Calculations on Ag3CuNi2 (Amm2) with DFT-PBE (remark: doubtful: it includes the strain energy of another functional's geometry) yield a mixing energy relative to NiCu2 and NiAg2 in the I4/mmm structure of 38.63 meV per atom.